Calculations on the reaction GaCl3(g) + H* → GaCl2* + HCl(g) (exchange with a surface group; the two bonds swap partners) at a surface Ge atom on hydrogen-passivated germanium (111) surface (1.25 nm² simulation cell) with r²SCAN+rVV10 yield a r(Ga-Ge), bond formed, in the product geometry of 2.41 Å.